optB88-vdW gives PtNiSi₂ (010) (Pmc2₁) (slab thickness = 11.7 Å) a work function of 4.70 eV.